Computed values

Task: estimate the r²SCAN+rVV10 result for chlorine adatom on germanium (110) whose top-layer atoms each carry one hydrogen atom (0.74/nm² coverage) (remark: a bond of the surface opens).
Answer: shortest adsorbate–surface Cl–Ge distance 2.20 Å